Simulation summary

## baddeleyite-type hafnia, complex formed by H at an interstitial site and H at an interstitial site, net magnetization 1 μB (q = +1), 0 μB (q = 0), metastable geometry for q = +1
HSE06 results
remark: one charge is never the lowest (negative U); such values missed their lab check
Franck–Condon energy EFC in final charge state 0, from the ground-state geometry of initial charge state +1: 4.37 eV